{"compound": "uncovered (110) face of tungsten", "system": "C atom (in CO; bonded to O, and to 3 W of the surface) of the adsorbed product of the step Ni(CO)4 → Ni(CO)3* + CO*, coverage 0.88 × 10¹⁴ cm⁻²", "method": "r²SCAN ΔSCF on r²SCAN+rVV10 geometries", "remark": "not checked against measurements; the product may have lower forms", "core-level C 1s binding-energy shift (relative to C bonded to O and Ni in gaseous Ni(CO)4, after adding the adsorbate-free surface's work function) [eV]": -4.29, "initial-state part of the C 1s shift (relative to C bonded to O and Ni in gaseous Ni(CO)4, after adding the adsorbate-free surface's work function) [eV]": -0.43, "final-state (screening) part of the C 1s shift (relative to C bonded to O and Ni in gaseous Ni(CO)4, after adding the adsorbate-free surface's work function) [eV]": -3.86}
{"compound": "gas-phase protolysis SiH3N(CH3)2 + HN(CH3)2 → SiH2(N(CH3)2)2 + H2", "method": "transition-state theory with Eckart tunneling on ωB97M-V//ωB97X-D3(BJ)", "remark": "this method missed its lab check on rates", "log10 of the reaction probability per collision (100 °C, high-pressure limit)": -22.2, "log10 of the reaction probability per collision (200 °C, high-pressure limit)": -19.0, "log10 of the reaction probability per collision (300 °C, high-pressure limit)": -16.8, "log10 of the reaction probability per collision (400 °C, high-pressure limit)": -15.2}
{"compound": "HfC", "space_group": "Fm-3m", "system": "Cl trapped at a vacancy of C", "method": "r²SCAN+rVV10 on rescaled r²SCAN geometries", "remark": "not checked against measurements", "log10 of the vacancies per host atom needed to trap half of the Cl (100 °C)": -72.6, "log10 of the vacancies per host atom needed to trap half of the Cl (400 °C)": -39.7, "log10 of the vacancies per host atom needed to trap half of the Cl (800 °C)": -24.4}
{"compound": "borosilicate glass with four B to 15 Si (modelled as Si30B8O72)", "system": "reaction Si-O + NH3 → Si-NH2 + H-O of one molecule with one Si-O bond, mean over 3 typical bonds", "method": "rev-vdW-DF2 on r²SCAN+rVV10 geometries", "remark": "barely checked against measurements; the glass is a bond-switching model; probably about 0.2 eV too low, to judge by coupled cluster on molecules; at some sites it includes the molecule's move from another atom, where it may react more easily", "activation barrier (from the molecule's lowest state beside the bond) [eV]": 1.93}
{"compound": "clean (1̄11) face of HfO₂ in the monoclinic phase", "system": "surface O atom (bonded to 2 Hf, and to Mo of the adsorbate; 0.1 Å above the adsorbate-free surface's top heavy atom) beside intact adsorbed MoOCl4, coverage 0.76 × 10¹⁴ cm⁻²", "method": "HSE06 ΔSCF on r²SCAN+rVV10 geometries", "remark": "its lab check passed, but had no case like this", "core-level O 1s binding energy (from the vacuum level of the adsorbate-free surface, calibrated to one measured line) [eV]": 536.26, "core-level O 1s binding-energy shift (relative to the substrate's own line) [eV]": 0.78}
{"compound": "amorphous Ga-Zn oxide (Ga:Zn = 1:5)", "system": "Ga atom (bonded to 4 O at 1.83 to 1.87 Å), defect-free, quenched sample 4", "method": "LAK on r²SCAN geometries", "remark": "such values missed their lab check; a learned potential made the glass", "quadrupole coupling C_Q of ⁷¹Ga [MHz]": -15.3}
{"compound": "gas-phase reaction WOCl4(PH3) → WOCl4 + PH3", "method": "a collision-limit estimate on PBE0-D3(BJ)", "remark": "not checked against measurements", "log10 of an upper bound on the high-pressure rate constant in s⁻¹ (200 °C)": 12.0, "log10 of an upper bound on the high-pressure rate constant in s⁻¹ (300 °C)": 12.9}
{"compound": "gaseous IrCp(NMe3)", "system": "name: (cyclopentadienyl)(trimethylamine)iridium", "method": "G0W0@ωB97X-D3(BJ)//ωB97X-D3(BJ)", "remark": "not checked against measurements", "binding energy of occupied level 19 (counted from the highest, with levels of like energy grouped) [eV]": 17.4, "binding energy of occupied level 20 (counted from the highest, with levels of like energy grouped) [eV]": 20.5, "binding energy of occupied level 21 (counted from the highest, with levels of like energy grouped) [eV]": 21.9, "binding energy of occupied level 22 (counted from the highest, with levels of like energy grouped) [eV]": 23.5, "binding energy of occupied level 23 (counted from the highest, with levels of like energy grouped) [eV]": 26.3, "binding energy of occupied level 24 (counted from the highest, with levels of like energy grouped) [eV]": 29.4}
{"compound": "the reaction CHN(CH)CHCHN* → CHN(C)CHCHN* + H* on Co/Si-terminated CoSi2(110)", "method": "harmonic transition-state theory on optB88-vdW//rev-vdW-DF2", "remark": "the same calculation in rev-vdW-DF2 missed its lab check on barriers; the surface itself rearranges", "log10 of the backward rate constant in s⁻¹ (300 °C, per site at unit coverages)": 7.0}
{"compound": "reaction Ru(dmpd)2* + O* → Ru(CH3C(CH2)CC(CH2)CH3)(dmpd)* + OH* on Ru(10-11)", "system": "dmpd: 2,4-dimethylpentadienyl", "method": "rev-vdW-DF2", "C-H distance in the transition state (breaking bond) [Å]": 1.56, "H-O distance in the transition state (forming bond) [Å]": 1.19, "magnitude of the transition state's imaginary frequency (rigid slab) [cm-1]": 1171, "net Bader charge on the adsorbate in the transition state [e]": -0.95, "zero-point correction to the forward barrier [eV]": -0.17}
{"compound": "short-circuited W(110)/HfO₂(001)/W(110) capacitor with a polar Pca2_1 film", "system": "8 cation planes thick, bcc W strained to fit the film, abrupt single-domain model, polarization counted from cubic fluorite, with 1/2 H added for each outermost cation at its top interface, polarized toward the top interface", "method": "TASK on r²SCAN+rVV10 geometries", "remark": "not checked against measurements", "shift of the top interface's electron barrier from the stoichiometric interface's [eV]": -0.18}
{"compound": "HfO₂/InAs(001) stack (In-terminated substrate)", "system": "O atom (bonded to 1 Si at 1.68 Å and 2 Hf at 2.15 to 2.40 Å; bonded to the added Si; 1.3 Å into the amorphous HfO2 from the interface) at an In dangling bond (backed by two As and one O) with Si in place of the In (charge +1; spin moment 1 μB; 0.1 Å into the InAs from the interface) in a stack", "method": "HSE06", "remark": "one small model of the interface", "intrinsic-atomic-orbital (IAO) charge of O (ground state) [e]": -0.88}
{"compound": "MgCl₂(101̄4) surface", "system": "ligand transfer Cl* + CH3COOH → CH3COO* + HCl, which hands CH3COO to a top Mg atom (originally bonded to 5 Cl), 1.56 nm^2 surface supercell", "method": "HSE06-D3(BJ)//r²SCAN+rVV10", "remark": "not checked against measurements", "adsorption energy before reaction (negative if bound) [eV]": -1.11, "reaction energy (from the separated reactants to the separated products) [eV]": 0.05, "reaction energy (from the separated reactants to the adsorbed products, before desorption) [eV]": -0.26, "desorption energy of the gaseous product [eV]": 0.31, "reaction energy (from the separated reactants to the separated products, in the surface's lowest form found) [eV]": -0.16}
{"compound": "cubic BN (boron nitride)", "space_group": "#216", "system": "carbon–vacancy complex (C_N–V_B), charge -1, spin 1/2, about Cs symmetry, nucleus: C with 3 B at 1.56 Å, part of the defect, 2.75 Å from the atom with the most spin", "method": "PBEsol on HSE06 geometries", "isotropic ¹³C hyperfine coupling a [MHz]": 2.95, "axial ¹³C hyperfine coupling b (A∥ = a + 2b) [MHz]": -3.48, "net spin on the atom (in its Voronoi cell) [electrons]": 0.017}
{"compound": "clean Al(111) single-crystal surface", "system": "ordered monolayer of the phosphonic acid C12H27O3P (R-PO(OH)2 → RPO3* + H2, R = dodecyl), grafting density 3.63 molecules/nm², 1 per simulation cell", "method": "r²SCAN+rVV10 on rev-vdW-DF2 geometries", "remark": "this kind of calculation missed its lab check; such changes were mostly too negative; a thicker slab binds a little more weakly", "change in work function on coating [eV]": -1.25}
{"compound": "reaction [Au(C₂H₈N₂)(H₂O)₂]³⁺ ⇌ [Au(C₂H₈N₂)(OH)(H₂O)]²⁺ + H⁺ in aqueous solution", "system": "ligand, in any protonation state: ethylenediamine", "method": "PBE0-D3(BJ)/SMD//B3LYP-D4 with no outer waters and a literature proton hydration energy", "remark": "the same calculation in ωB97M-V/SMD missed its lab check; the method's mean absolute error on like measurements is 4.1 log units", "pKa at 25 °C": -9.3}
{"compound": "bixbyite diindium trioxide", "space_group": "#206", "system": "carbon–fluorine complex (C_O–F_O), charge 0, spin 1/2, about C1 symmetry, nucleus: In with 5 O at 2.15 to 2.33 Å and 1 C at 2.21 Å, 2.21 Å from the atom with the most spin", "method": "HSE06", "remark": "this charge is never the stable one; the isotropic part lacks core polarization", "principal ¹¹⁵In hyperfine value (smallest in size) [MHz]": -0.02, "principal ¹¹⁵In hyperfine value (middle in size) [MHz]": -0.85, "principal ¹¹⁵In hyperfine value (largest in size) [MHz]": 46.4}
{"compound": "alpha-aluminum(III) oxide", "system": "interstitial silver (Agᵢ), total magnetic moment 0 μB for q = +1 and 1 μB for q = 0", "method": "DD-r²SCAN", "remark": "the same atoms are lower as another defect; one charge is never the lowest (negative U); such values missed their lab check", "relaxation energy (charge +1, from the geometry of charge 0) [eV]": 1.68, "Huang Rhys factor (charge +1, from the geometry of charge 0)": 53, "effective phonon energy (charge +1, along the +1/0 configuration coordinate) [meV]": 26, "effective phonon energy (charge 0, along the +1/0 configuration coordinate) [meV]": 34, "emission width at 0 K (hole capture at charge 0) [eV]": 0.62}
{"compound": "initially clean GaAs(110) after adsorption of 3.0 Cl atoms per nm²", "system": "1.35 nm^2 surface supercell", "method": "r²SCAN+rVV10", "remark": "a rebuilt layer, which a real surface needn't reach", "mean Bader charge before the modification (surface Ga bonded to 1 Cl of the added atoms) [e]": 0.70, "mean Bader charge after the modification (surface Ga bonded to 1 Cl of the added atoms) [e]": 0.89, "mean length of the intact back bonds to As before the modification (surface Ga bonded to 1 Cl of the added atoms) [Å]": 2.438, "mean length of the intact back bonds to As after the modification (surface Ga bonded to 1 Cl of the added atoms) [Å]": 2.431}
{"compound": "PtAl2", "space_group": "Fm-3m", "system": "Y on Al's site", "method": "PBEsol on r²SCAN geometries", "remark": "not checked against measurements; may not be converged with the cell's size", "solution energy (against bulk Y and bulk Al) [eV]": 0.52}
{"compound": "amorphous SiO₂ on an amorphous InGaZnO₄ substrate (structural model 2)", "system": "O atom (bonded to 1 H at 0.97 Å, 2 Zn at 1.97 to 2.00 Å and 1 In at 2.44 Å; bonded to the added H; 1.1 Å into the amorphous InGaZnO4 from the interface) at an O vacancy with added H (charge +3; 0.3 Å into the amorphous InGaZnO4 from the interface) in a stack", "method": "PBEsol ΔSCF on HSE06 geometries", "remark": "atoms' shifts narrowly missed their lab check; one small model of the interface; includes a wider rearrangement of the stack; atoms move off their sites; the passivant doesn't stay bonded at the defect", "core-level O 1s binding-energy shift (relative to the same atom without the defect) [eV]": 3.14, "initial-state part of the O 1s shift (relative to the same atom without the defect) [eV]": 2.43, "final-state (screening) part of the O 1s shift (relative to the same atom without the defect) [eV]": 0.71}
{"compound": "amorphous In-Zn mixed oxide with a molar In-to-Zn ratio of 1:1", "system": "In atom (bonded to 4 O; to 5 O without the defect; 2.65 Å from the defect) at an O vacancy (charge 0; the missing O was bonded to 3 In; nearest metals In at 2.0 Å, In at 2.3 Å, In at 2.6 Å, Zn at 3.2 Å and Zn at 3.3 Å)", "method": "r2SCAN", "remark": "not checked against measurements; a learned potential made the glass; it may ionize in a larger cell; with the core hole its sign may differ", "initial-state In 1s binding-energy shift (relative to its element's mean in the defect-free film) [eV]": 0.34, "initial-state In 1s binding-energy shift (relative to the same atom without the defect) [eV]": 0.56}
{"compound": "alpha-cristobalite SiO₂ (101) surface carrying 4.9 × 10¹⁴ single silanols/cm²", "system": "band of the bend of OH bonded to Si (mixed with the Si-O stretch of OH bonded to Si; motion of the slab's own bonds; the higher in wavenumber of 2 such; one mode per cell) at the reacting site before the step O-MoOCl3* + H → O-MoOCl2* + HCl (earlier: MoOCl4 binds at O-H and loses Cl as HCl), supercell cross-section 1.6 nm²", "method": "rev-vdW-DF2", "remark": "such values missed their lab check in r2SCAN+rVV10", "harmonic wavenumber [cm-1]": 965}
{"compound": "Ge dangling bond (backed by two Si and one Ge) with Sb in place of the Ge near the interface of SiO2 on relaxed Si0.5Ge0.5(001)", "system": "d_int = 0.9 Å (in Si₀.₅Ge₀.₅, from interface #1)", "method": "r2SCAN", "remark": "one site in one model; one charge is only metastable; the same calculation in HSE06 missed its lab check", "transition level above valence band of Si0.5Ge0.5 (+1/0) [eV]": -1.61}
{"compound": "aqueous Si-O scission with HF₂⁻ as the etching species (Si(OH)₂F-OSi(OH)₃ cluster for SiO₂)", "system": "no added explicit water, 1 mol L⁻¹ etchant, associative reaction path", "method": "ωB97M-V/C-PCM//B3LYP-D4", "remark": "this method missed its lab check; with so few waters the separated reactants lie too high, so the etchant seems too reactive", "Gibbs energy of the reactant complex relative to the separated reactants (25 °C) [kJ/mol]": -15.7, "Gibbs energy of the first transition state relative to the separated reactants (Si-F forms, 25 °C) [kJ/mol]": 5.1, "Gibbs energy of the intermediate relative to the separated reactants (adduct, 25 °C) [kJ/mol]": -12.4, "Gibbs energy of the second transition state relative to the separated reactants (Si-O breaks and H transfer, 25 °C) [kJ/mol]": 21.8, "Gibbs energy of the product complex relative to the separated reactants (25 °C) [kJ/mol]": -33.2}
{"compound": "zincite (zinc monoxide)", "system": "arsenic atom occupying an oxygen lattice site (As_O), total magnetic moment 0 μB for q = +3 and 1 μB for q = +2", "method": "HISS", "remark": "it has rearranged away from the named sites; the same atoms are lower as another defect; one charge is never the lowest (negative U); this method missed its lab check", "transition level above valence band (+3/+2) [eV]": 1.82, "transition level below conduction band (+3/+2) [eV]": 1.64}
{"compound": "gaseous Ni(vtms)(CO)3⁻", "system": "doublet, rearranged, anion of: tricarbonyl(vinyltrimethylsilane)nickel", "method": "ωB97X-D3(BJ)", "Hirshfeld charge on the Ni atom [e]": -0.10, "Hirshfeld spin population on the Ni atom": 0.03}
{"compound": "orthorhombic Si₂N₂O (disilicon dinitride oxide)", "space_group": "#36", "system": "nickel atom occupying a silicon lattice site (Ni_Si), charge +1, spin 5/2, about C1 symmetry, nucleus: Si with 1 O at 1.61 Å and 3 N at 1.71 to 1.74 Å, 3.09 Å from the atom with the most spin, mean of 2 alike", "method": "PBEsol on HSE06 geometries", "remark": "the isotropic part lacks core polarization", "isotropic ²⁹Si hyperfine coupling a [MHz]": 3.16, "axial ²⁹Si hyperfine coupling b (A∥ = a + 2b) [MHz]": -0.38}
{"compound": "diamond-cubic germanium", "space_group": "#227", "system": "interstitial manganese (Mnᵢ), at the measured lattice, charge +1, spin 2, about C3v symmetry, nucleus: Ge with 4 Ge at 2.44 to 2.45 Å, 6.32 Å from the atom with the most spin, mean of 6 alike", "method": "DD-PBE0 on HSE06 geometries", "net spin on the atom (in its Voronoi cell) [electrons]": -0.002}
{"compound": "amorphous In-Zn mixed oxide with a molar In-to-Zn ratio of 1:2", "system": "O atom (bonded to 1 In and 3 Zn; 3.24 Å from the defect) at an O vacancy with one H 3.9 Å away (charge -1; as H on metal; the missing O was bonded to 1 In and 3 Zn; the metals nearest to the vacant site are In at 1.7 Å, Zn at 1.8 Å, In at 2.4 Å, In at 2.5 Å and Zn at 3.2 Å)", "method": "r2SCAN", "remark": "such values missed their lab check; a learned potential made the glass; it may ionize in a larger cell; metals trap two of the electrons, and in HSE06 such forms are almost never as stable as charge +1; includes a lasting rearrangement of the glass", "quadrupole coupling C_Q of ¹⁷O [MHz]": -3.37, "field-gradient asymmetry η": 0.74}
{"compound": "hexagonal Co (cobalt metal)", "space_group": "#194", "system": "close-packed step edges (alternating A/B) on the (0001) face, one-layer steps of two kinds in turn on the unreconstructed vicinal (011̄4), 4.2 Å terraces, for the Co atom having 11 neighbours within 2.92 Å", "method": "PBEsol", "outward displacement from the bulk site (normal to the vicinal surface) [Å]": 0.04, "mean change in its bond lengths from the bulk [%]": -0.4, "centre of its occupied d states (relative to the Fermi level) [eV]": -2.16, "atomic magnetic moment [μB]": 1.58}
{"compound": "Zn_4 on Mo(110)-(2×1)-O (0.5 ML, threefold hollow sites)", "method": "r²SCAN+rVV10", "remark": "this method missed its lab check; reactions weren't searched for, so a lower one may exist", "energy of a form that breaks surface bonds, relative to the lowest intact form [eV]": -0.60}